Calculated properties

Compound, Space group, Theory, Electron mean free path λ (300 K) [nm]
CZr3, #194, "phonons alone in r2SCAN, at 300 K", 6.9
HLu, #164, "phonons alone in PBEsol, at 300 K", 10.4
ThPb3, Pm-3m, "phonons alone in r2SCAN, at 300 K", 4.1
IrLi2MgSi, #160, "phonons alone in PBEsol, at 300 K", 18.8